Relaxed structures from a DFT study of these cases:
- bis(tert-butylimido)bis(dimethylamido)molybdenum adsorbed on a full inhibitor layer of acetic acid (bound by AcOH + OH* → C2H3O2* + H2O; 5.4 per nm²) on amorphous Al2O3 with 7.2 OH per nm²
- the reaction [C2H3O2]* + Mo(NtBu)2(NMe2)2 → NMe2* + [C2H3O2]Mo(NtBu)2(NMe2)* (Mo(NtBu)2(NMe2)2 = bis(tert-butylimido)bis(dimethylamido)molybdenum) at a full inhibitor layer of acetic acid (bound by AcOH + OH* → C2H3O2* + H2O; 5.4 per nm²) on amorphous Al2O3 with 7.2 OH per nm²
- the reaction O-H* + Mo(NtBu)2(NMe2)2 → O-Mo(NtBu)2(NMe2)* + HNMe2 (Mo(NtBu)2(NMe2)2 = bis(tert-butylimido)bis(dimethylamido)molybdenum) at a full inhibitor layer of acetic acid (bound by AcOH + OH* → C2H3O2* + H2O; 5.4 per nm²) on amorphous Al2O3 with 7.2 OH per nm²
- bis(tert-butylimido)bis(dimethylamido)molybdenum adsorbed on a full inhibitor layer of acetic acid (bound by AcOH + OH* → C2H3O2* + H2O; 5.4 per nm²), less one molecule per cell, on amorphous Al2O3 with 7.2 OH per nm²
- the reaction [C2H3O2]* + Mo(NtBu)2(NMe2)2 → NMe2* + [C2H3O2]Mo(NtBu)2(NMe2)* (Mo(NtBu)2(NMe2)2 = bis(tert-butylimido)bis(dimethylamido)molybdenum) at a full inhibitor layer of acetic acid (bound by AcOH + OH* → C2H3O2* + H2O; 5.4 per nm²), less one molecule per cell, on amorphous Al2O3 with 7.2 OH per nm²
- the reaction O-H* + Mo(NtBu)2(NMe2)2 → O-Mo(NtBu)2(NMe2)* + HNMe2 (Mo(NtBu)2(NMe2)2 = bis(tert-butylimido)bis(dimethylamido)molybdenum) at a full inhibitor layer of acetic acid (bound by AcOH + OH* → C2H3O2* + H2O; 5.4 per nm²), less one molecule per cell, on amorphous Al2O3 with 7.2 OH per nm²

They can include metastable forms and reference structures, such as a clean host or a free molecule. Learned potentials proposed many of the starting structures, and made any amorphous part.

A slab (Al36C20H47MoN3O66), relaxed in r2SCAN+rVV10 with the first 52 atoms held:
173
Lattice="10.3634 0 0 -0.0736 10.699 0 0 0 32.5" pbc="T T F"
H 0.559 4.656 6
H 9.607 0.713 6.199
H 5.632 10.403 6.731
O 0.467 5.129 6.829
O 9.748 10.666 6.761
H 9.216 6.821 7.071
O 5.081 10.394 7.52
H 5.85 3.325 7.611
H 1.074 0.032 7.696
O 8.667 6.339 7.703
O 9.895 2.857 7.856
O 7.309 9.059 7.923
O 7.394 1.112 8.008
O 5.21 2.731 8.013
O 2.407 3.369 8.13
Al 9.449 4.684 8.081
Al 1.776 5.05 8.104
O 2.843 6.349 8.106
Al 8.641 10.293 8.097
O 1.708 0.529 8.281
Al 1.059 2.227 8.485
Al 5.694 1.061 8.626
O 7.882 4.029 8.639
O 9.609 8.793 8.656
Al 8.473 2.212 8.85
Al 5.698 9.097 8.78
Al 8.071 7.672 8.858
O 3.776 9.044 9.201
Al 3.864 3.176 9.336
O 0.419 4.942 9.326
O 9.387 0.712 9.424
Al 3.141 7.388 9.432
O 4.031 1.361 9.509
O 6.329 7.542 9.528
Al 2.936 10.63 9.5
O 5.972 10.427 9.972
Al 6.879 4.149 10.114
O 0.801 2.328 10.245
O 5.134 4.168 10.174
Al 10.305 8.272 10.16
O 1.593 7.613 10.329
O 9.011 7.104 10.36
O 7.605 2.534 10.503
O 2.728 4.054 10.619
Al 0.226 0.58 10.739
O 4.096 6.629 10.674
Al 0.954 4.024 10.781
O 1.936 10.629 10.955
O 7.274 5.504 11.122
Al 5.875 6.843 11.183
O 9.971 9.604 11.252
Al 4.009 4.947 11.604
Al 5.892 10.175 11.64
Al 8.881 5.892 11.673
O 10.021 4.534 11.906
Al 8.057 1.876 12.1
Al 2.078 7.315 12.08
O 6.397 8.505 12.144
O 9.726 1.259 12.232
O 2.455 5.655 12.545
O 4.437 10.627 12.541
O 6.875 0.656 12.571
O 5.288 5.93 12.624
O 0.404 7.527 12.722
Al 2.59 10.434 12.689
O 4.471 3.609 12.807
Al 10.085 9.178 12.914
O 2.937 8.564 13.02
O 7.699 3.233 13.199
O 2.323 1.464 13.281
O 8.61 5.961 13.467
O 0.912 10.234 13.552
Al 0.436 1.255 13.719
Al 6.027 3.452 13.73
Al 3.529 2.544 13.877
Al 9.386 4.29 13.851
O 8.761 8.53 13.907
Al 6.973 8.583 13.871
Al 5.546 0.366 14.04
O 0.097 2.916 14.213
Al 9.893 6.965 14.224
Al 2.171 5.355 14.263
Al 5.155 6.109 14.338
O 5.168 2.011 14.485
O 0.464 5.492 14.581
O 5.583 7.785 14.653
Al 3.72 8.334 14.67
O 3.471 6.456 14.831
O 6.844 10.142 14.781
O 2.714 3.779 14.86
O 6.066 4.75 14.983
O 4.171 10.095 14.992
O 9.561 0.871 15.189
H 2.082 3.401 15.54
O 0.437 7.924 15.488
O 8.686 3.974 15.615
H 3.592 10.565 15.627
Al 8.283 10.447 15.79
Al 9.783 2.566 15.896
O 2.482 8.53 16.02
O 2.602 1.159 16.202
C 1.446 7.838 16.24
Al 7.136 4.339 16.387
O 1.107 2.725 16.638
O 8.511 8.869 16.597
C 1.834 1.688 17.003
O 6.445 2.821 16.959
H 5.142 0.527 17.174
O 7.788 0.492 17.335
C 5.227 2.641 17.423
O 4.356 3.495 17.401
H 0.583 6.261 17.417
H 2.371 6.311 17.365
C 1.456 6.907 17.405
O 9.135 2.242 17.612
O 7.19 5.391 17.749
C 9.29 8.929 17.652
H 4.495 7.614 17.837
O 10.156 9.789 17.782
C 5.022 1.259 17.972
C 8.362 1.355 18.061
H 5.783 8.797 18.095
H 8.907 6.92 18.236
H 1.497 7.506 18.316
H 4.044 1.156 18.418
C 1.687 1.265 18.427
H 4.086 9.259 18.351
C 4.813 8.451 18.462
H 2.124 0.285 18.597
H 5.788 1.031 18.706
H 0.636 1.246 18.693
C 9.01 7.903 18.69
H 2.175 2.023 19.044
H 8.034 8.127 19.132
C 8.118 1.338 19.528
H 9.766 7.906 19.468
Mo 6.778 5.483 19.599
H 7.65 0.409 19.839
H 7.464 2.183 19.78
H 3.557 3.41 19.766
H 9.166 3.941 19.833
H 3.103 6.808 19.84
C 4.91 7.997 19.923
N 5.807 6.873 19.988
H 9.06 1.486 20.056
N 6.049 4.011 20.28
C 3.526 7.607 20.449
H 2.855 8.469 20.41
H 6.492 9.377 20.461
H 5.094 1.507 20.652
C 9.265 4.551 20.734
H 3.47 4.891 20.712
N 8.405 5.712 20.67
H 4.856 9.997 20.744
C 3.666 3.821 20.77
H 10.317 4.861 20.796
C 5.489 9.11 20.799
C 5.089 3.578 21.28
H 2.931 3.367 21.441
H 3.59 7.261 21.482
C 5.284 2.083 21.556
H 9.039 3.916 21.607
H 7.991 7.509 21.652
C 8.617 6.626 21.767
H 9.669 6.945 21.803
H 5.55 8.788 21.841
H 6.304 1.882 21.889
H 4.594 1.744 22.333
H 5.203 5.429 22.401
C 5.326 4.36 22.578
H 8.384 6.16 22.737
H 6.343 4.186 22.94
H 4.622 4.044 23.353

A slab (Al36C10H24O66), relaxed in r2SCAN+rVV10 with the first 52 atoms held:
136
Lattice="10.3634 0 0 -0.0736 10.699 0 0 0 27.5" pbc="T T F"
H 0.559 4.656 6
H 9.607 0.713 6.199
H 5.632 10.403 6.731
O 0.467 5.129 6.829
O 9.748 10.666 6.761
H 9.216 6.821 7.071
O 5.081 10.394 7.52
H 5.85 3.325 7.611
H 1.074 0.032 7.696
O 8.667 6.339 7.703
O 9.895 2.857 7.856
O 7.309 9.059 7.923
O 7.394 1.112 8.008
O 5.21 2.731 8.013
O 2.407 3.369 8.13
Al 9.449 4.684 8.081
Al 1.776 5.05 8.104
O 2.843 6.349 8.106
Al 8.641 10.293 8.097
O 1.708 0.529 8.281
Al 1.059 2.227 8.485
Al 5.694 1.061 8.626
O 7.882 4.029 8.639
O 9.609 8.793 8.656
Al 8.473 2.212 8.85
Al 5.698 9.097 8.78
Al 8.071 7.672 8.858
O 3.776 9.044 9.201
Al 3.864 3.176 9.336
O 0.419 4.942 9.326
O 9.387 0.712 9.424
Al 3.141 7.388 9.432
O 4.031 1.361 9.509
O 6.329 7.542 9.528
Al 2.936 10.63 9.5
O 5.972 10.427 9.972
Al 6.879 4.149 10.114
O 0.801 2.328 10.245
O 5.134 4.168 10.174
Al 10.305 8.272 10.16
O 1.593 7.613 10.329
O 9.011 7.104 10.36
O 7.605 2.534 10.503
O 2.728 4.054 10.619
Al 0.226 0.58 10.739
O 4.096 6.629 10.674
Al 0.954 4.024 10.781
O 1.936 10.629 10.955
O 7.274 5.504 11.122
Al 5.875 6.843 11.183
O 9.971 9.604 11.252
Al 4.009 4.947 11.604
Al 5.889 10.166 11.631
Al 8.893 5.911 11.696
O 10.039 4.505 11.931
Al 8.067 1.848 12.089
Al 1.973 7.295 12.095
O 6.388 8.501 12.123
O 9.752 1.266 12.278
O 2.427 5.655 12.538
O 4.405 10.595 12.496
O 6.842 0.669 12.557
O 5.261 5.953 12.64
O 4.541 3.593 12.735
O 0.295 7.457 12.737
Al 2.562 10.386 12.671
Al 10.037 9.111 12.921
O 2.869 8.535 13.016
O 2.329 1.423 13.226
O 7.74 3.184 13.204
O 8.571 5.882 13.452
O 0.881 10.171 13.571
Al 3.52 2.57 13.724
Al 6.069 3.434 13.709
Al 0.467 1.174 13.799
Al 9.485 4.27 13.795
Al 6.91 8.588 13.854
O 8.683 8.553 13.929
Al 5.414 0.375 14
O 0.245 2.878 14.322
Al 2.121 5.411 14.266
Al 5.115 6.133 14.361
O 5.109 2.033 14.479
Al 9.663 6.938 14.467
H 1.565 3.329 14.622
O 0.419 5.497 14.599
O 5.488 7.836 14.615
O 2.543 3.723 14.665
Al 3.636 8.316 14.668
O 6.683 10.144 14.735
O 6.113 4.768 14.909
O 3.429 6.441 14.854
O 4.013 10.136 14.941
O 9.43 0.904 15.214
O 8.731 3.92 15.531
O 0.407 7.994 15.533
H 3.339 10.612 15.467
Al 8.024 0.049 15.765
O 1.943 1.001 15.861
O 8.394 6.627 15.871
Al 9.742 2.536 15.964
Al 7.525 5.071 15.97
O 2.483 8.545 16.087
C 1.264 8.363 16.371
H 8.486 7.087 16.731
O 7.07 1.268 16.756
C 1.909 1.853 16.771
O 0.898 2.617 16.976
O 8.256 9.521 16.988
H 3.876 2.551 17.077
O 5.423 6.348 17.07
O 8.829 2.298 17.626
H 5.466 8.611 17.571
C 7.646 1.897 17.713
C 3.103 2.041 17.662
O 6.953 4.845 17.651
C 0.854 8.665 17.776
C 7.534 8.815 17.822
H 0.519 9.706 17.797
H 3.502 1.068 17.949
C 5.948 5.641 17.928
H 5.931 10.291 17.89
H 0.009 8.054 18.084
C 6.134 9.257 18.147
O 7.976 7.771 18.294
H 1.706 8.557 18.444
H 2.86 2.638 18.537
H 5.839 2.265 18.768
C 6.891 2.092 18.983
H 5.933 9.064 19.201
C 5.502 5.644 19.358
H 4.623 6.272 19.479
H 6.966 1.164 19.559
H 7.317 2.91 19.554
H 5.287 4.627 19.69
H 6.323 6.024 19.968

A slab (Al36C22H54MoN4O66), relaxed in r2SCAN+rVV10 with the first 52 atoms held:
183
Lattice="10.3634 0 0 -0.0736 10.699 0 0 0 32.5" pbc="T T F"
H 0.559 4.656 6
H 9.607 0.713 6.199
H 5.632 10.403 6.731
O 0.467 5.129 6.829
O 9.748 10.666 6.761
H 9.216 6.821 7.071
O 5.081 10.394 7.52
H 5.85 3.325 7.611
H 1.074 0.032 7.696
O 8.667 6.339 7.703
O 9.895 2.857 7.856
O 7.309 9.059 7.923
O 7.394 1.112 8.008
O 5.21 2.731 8.013
O 2.407 3.369 8.13
Al 9.449 4.684 8.081
Al 1.776 5.05 8.104
O 2.843 6.349 8.106
Al 8.641 10.293 8.097
O 1.708 0.529 8.281
Al 1.059 2.227 8.485
Al 5.694 1.061 8.626
O 7.882 4.029 8.639
O 9.609 8.793 8.656
Al 8.473 2.212 8.85
Al 5.698 9.097 8.78
Al 8.071 7.672 8.858
O 3.776 9.044 9.201
Al 3.864 3.176 9.336
O 0.419 4.942 9.326
O 9.387 0.712 9.424
Al 3.141 7.388 9.432
O 4.031 1.361 9.509
O 6.329 7.542 9.528
Al 2.936 10.63 9.5
O 5.972 10.427 9.972
Al 6.879 4.149 10.114
O 0.801 2.328 10.245
O 5.134 4.168 10.174
Al 10.305 8.272 10.16
O 1.593 7.613 10.329
O 9.011 7.104 10.36
O 7.605 2.534 10.503
O 2.728 4.054 10.619
Al 0.226 0.58 10.739
O 4.096 6.629 10.674
Al 0.954 4.024 10.781
O 1.936 10.629 10.955
O 7.274 5.504 11.122
Al 5.875 6.843 11.183
O 9.971 9.604 11.252
Al 4.009 4.947 11.604
Al 5.887 10.173 11.63
Al 8.899 5.886 11.697
O 10.047 4.477 11.954
Al 8.087 1.848 12.091
Al 1.969 7.301 12.087
O 6.388 8.503 12.104
O 9.778 1.292 12.316
O 6.849 0.675 12.548
O 2.406 5.655 12.508
O 4.402 10.598 12.498
O 5.25 5.957 12.646
O 4.56 3.576 12.703
O 0.283 7.451 12.728
Al 2.547 10.403 12.66
Al 10.039 9.119 12.917
O 2.848 8.552 13.003
O 2.325 1.432 13.22
O 7.762 3.177 13.218
O 8.561 5.847 13.453
O 0.872 10.175 13.579
Al 3.525 2.575 13.702
Al 6.073 3.415 13.689
Al 6.902 8.577 13.831
Al 0.471 1.179 13.903
Al 9.471 4.225 13.851
O 8.677 8.549 13.903
Al 5.412 0.364 14.001
Al 2.103 5.401 14.226
Al 5.09 6.134 14.379
Al 9.648 6.934 14.414
O 5.106 2.025 14.465
O 0.32 2.892 14.521
O 2.576 3.741 14.629
O 0.401 5.491 14.601
O 5.464 7.848 14.575
Al 3.624 8.319 14.643
H 1.56 3.32 14.653
O 6.695 10.129 14.71
O 3.386 6.46 14.809
O 6.094 4.748 14.882
O 4.034 10.116 14.962
O 9.431 0.972 15.247
H 3.283 10.624 15.344
O 0.401 7.976 15.478
O 8.689 3.887 15.579
Al 8.043 0.075 15.709
O 1.924 0.855 15.705
O 8.315 6.671 15.803
Al 7.501 5.083 15.915
O 2.462 8.52 16.092
Al 9.829 2.609 16.219
C 1.241 8.307 16.346
O 6.984 1.293 16.582
H 8.4 7.131 16.661
H 1.916 4.896 16.778
O 5.215 6.415 16.815
C 1.741 0.974 16.933
H 10.218 5.776 17.038
O 8.237 9.584 16.992
H 2.358 3.273 17.306
H 5.424 8.667 17.333
O 0.649 1.447 17.403
H 3.746 1.146 17.563
C 7.378 1.962 17.58
C 1.77 4.151 17.565
O 6.803 5.054 17.582
O 8.593 2.278 17.73
N 0.335 3.847 17.717
C 5.763 5.828 17.746
C 0.784 8.536 17.749
H 3.016 10.23 17.717
H 5.851 10.334 17.712
C 7.466 8.873 17.768
H 0.405 9.559 17.809
C 2.855 0.587 17.86
C 10.068 5.158 17.925
H 5.526 2.819 18.012
H 10.306 7.896 18.002
C 6.039 9.3 17.981
H 9.007 5.056 18.137
O 7.879 7.831 18.28
H 2.177 4.579 18.489
H 1.606 8.416 18.451
C 6.34 2.35 18.565
H 0.162 5.67 18.78
H 2.612 0.808 18.893
H 5.942 1.445 19.028
H 5.747 9.096 19.012
C 5.26 5.981 19.148
H 4.359 6.589 19.152
H 6.732 3.026 19.313
Mo 10.332 2.574 19.523
H 5.049 5.005 19.586
H 4.082 2.975 19.737
H 6.039 6.458 19.746
H 7.795 10.429 20.003
H 1.112 10.501 20.045
N 9.694 0.789 20.137
H 10.067 9.429 20.063
N 1.552 2.6 20.255
H 8.629 6.226 20.336
H 7.737 1.419 20.536
N 9.314 3.614 20.487
C 0.114 10.369 20.457
C 8.35 0.525 20.592
H 3.99 1.425 20.582
H 2.807 4.97 20.614
C 3.921 2.508 20.707
H 6.812 4.5 20.668
C 2.551 2.913 21.247
H 10.16 6.072 21.208
C 9.084 5.904 21.275
H 4.712 2.828 21.389
C 2.554 4.421 21.522
H 8.356 0.179 21.64
C 7.263 4.226 21.617
C 8.781 4.426 21.554
H 0.206 10.25 21.55
H 7.026 3.184 21.84
H 1.573 4.757 21.852
H 8.687 6.524 22.084
H 2.282 1.049 22.313
H 3.29 4.666 22.292
H 6.83 4.856 22.398
C 2.25 2.119 22.523
H 1.261 2.361 22.908
C 9.371 3.994 22.9
H 9.217 2.923 23.05
H 0.074 4.201 22.955
H 2.996 2.345 23.29
H 8.877 4.534 23.711

A slab (Al36C22H54MoN4O66), relaxed in r2SCAN+rVV10 with the first 52 atoms held:
183
Lattice="10.3634 0 0 -0.0736 10.699 0 0 0 32.5" pbc="T T F"
H 0.559 4.656 6
H 9.607 0.713 6.199
H 5.632 10.403 6.731
O 0.467 5.129 6.829
O 9.748 10.666 6.761
H 9.216 6.821 7.071
O 5.081 10.394 7.52
H 5.85 3.325 7.611
H 1.074 0.032 7.696
O 8.667 6.339 7.703
O 9.895 2.857 7.856
O 7.309 9.059 7.923
O 7.394 1.112 8.008
O 5.21 2.731 8.013
O 2.407 3.369 8.13
Al 9.449 4.684 8.081
Al 1.776 5.05 8.104
O 2.843 6.349 8.106
Al 8.641 10.293 8.097
O 1.708 0.529 8.281
Al 1.059 2.227 8.485
Al 5.694 1.061 8.626
O 7.882 4.029 8.639
O 9.609 8.793 8.656
Al 8.473 2.212 8.85
Al 5.698 9.097 8.78
Al 8.071 7.672 8.858
O 3.776 9.044 9.201
Al 3.864 3.176 9.336
O 0.419 4.942 9.326
O 9.387 0.712 9.424
Al 3.141 7.388 9.432
O 4.031 1.361 9.509
O 6.329 7.542 9.528
Al 2.936 10.63 9.5
O 5.972 10.427 9.972
Al 6.879 4.149 10.114
O 0.801 2.328 10.245
O 5.134 4.168 10.174
Al 10.305 8.272 10.16
O 1.593 7.613 10.329
O 9.011 7.104 10.36
O 7.605 2.534 10.503
O 2.728 4.054 10.619
Al 0.226 0.58 10.739
O 4.096 6.629 10.674
Al 0.954 4.024 10.781
O 1.936 10.629 10.955
O 7.274 5.504 11.122
Al 5.875 6.843 11.183
O 9.971 9.604 11.252
Al 4.009 4.947 11.604
Al 5.886 10.173 11.63
Al 8.898 5.885 11.694
O 10.048 4.479 11.952
Al 8.083 1.847 12.09
Al 1.975 7.306 12.088
O 6.394 8.505 12.104
O 9.774 1.291 12.31
O 2.409 5.657 12.507
O 4.405 10.606 12.502
O 6.851 0.67 12.552
O 5.251 5.954 12.641
O 4.553 3.576 12.706
O 0.3 7.46 12.747
Al 2.549 10.408 12.665
Al 10.042 9.12 12.921
O 2.858 8.56 12.994
O 2.325 1.431 13.24
O 7.756 3.184 13.202
O 8.569 5.857 13.446
O 0.869 10.181 13.585
Al 3.531 2.572 13.714
Al 6.072 3.425 13.683
Al 9.468 4.23 13.845
Al 6.91 8.585 13.832
Al 0.454 1.182 13.892
O 8.684 8.549 13.914
Al 5.426 0.372 14.003
Al 2.107 5.403 14.223
Al 5.094 6.144 14.37
Al 9.645 6.935 14.43
O 5.121 2.032 14.469
O 0.307 2.887 14.508
O 2.577 3.742 14.636
O 0.408 5.497 14.606
O 5.465 7.858 14.561
Al 3.634 8.331 14.632
H 1.582 3.321 14.666
O 6.701 10.132 14.723
O 3.392 6.462 14.805
O 6.086 4.755 14.875
O 4.042 10.128 14.966
O 9.398 0.97 15.243
H 3.296 10.633 15.363
O 8.681 3.893 15.55
O 0.364 7.961 15.568
Al 8.043 0.043 15.756
O 1.928 0.858 15.771
O 8.307 6.65 15.806
Al 7.484 5.07 15.925
O 2.459 8.521 16.045
Al 9.805 2.601 16.191
C 1.289 8.181 16.383
O 6.98 1.182 16.73
H 8.413 7.096 16.669
H 1.949 4.865 16.814
O 5.256 6.434 16.821
C 1.673 0.894 16.991
H 10.195 5.715 16.996
O 8.274 9.499 16.984
H 5.603 9.479 17.084
H 2.362 3.222 17.295
O 0.565 1.372 17.426
C 1.777 4.096 17.573
O 6.738 4.953 17.572
H 3.152 10.249 17.568
C 7.402 1.919 17.667
O 8.582 2.364 17.685
N 0.34 3.795 17.679
C 5.684 5.712 17.718
C 7.509 8.789 17.771
C 10.05 5.093 17.879
C 1.051 8.034 17.853
C 2.713 0.424 17.966
C 6.108 9.269 18.03
H 3.449 1.226 18.065
H 8.989 4.969 18.082
H -0.007 7.973 18.094
H 1.551 7.112 18.159
H 5.502 2.516 18.318
O 7.926 7.746 18.276
H 1.537 8.842 18.393
H 2.164 4.483 18.524
H 5.553 8.517 18.583
H 6.137 10.199 18.597
H 0.122 5.604 18.739
C 6.46 2.25 18.764
H -0.065 10.276 18.826
H 3.986 6.049 18.949
H 2.295 0.243 18.951
C 5.007 5.691 19.058
H 6.31 1.362 19.38
H 6.845 3.058 19.374
Mo 10.308 2.54 19.483
H 5.025 4.698 19.506
H 5.548 6.364 19.726
C 9.873 10.302 19.824
H 9.134 9.492 19.88
N 9.325 0.885 20.074
H 4.187 2.467 20.092
N 1.524 2.328 20.219
H 7.307 5.109 20.2
H 9.329 6.468 20.325
N 9.468 3.685 20.487
H 0.308 10.073 20.555
H 3.758 0.854 20.681
C 3.806 1.911 20.948
H 2.965 4.503 20.888
H 7.73 0 21.115
C 8.459 0.817 21.23
C 7.481 4.824 21.236
H 0.388 5.902 21.223
C 2.428 2.452 21.336
C 9.666 6.001 21.251
H 7.913 1.75 21.36
H 6.932 3.905 21.453
C 8.984 4.638 21.456
C 2.575 3.925 21.729
H 4.508 2.029 21.777
H 7.097 5.614 21.887
H 1.611 4.342 22.01
H 9.401 6.662 22.08
H 1.781 0.587 22.228
H 9.015 0.613 22.163
C 1.864 1.638 22.508
H 3.263 4.031 22.571
H 0.871 1.999 22.776
C 9.237 4.129 22.88
H 8.816 3.132 23.013
H 10.302 4.084 23.105
H 2.52 1.719 23.379
H 8.765 4.803 23.598
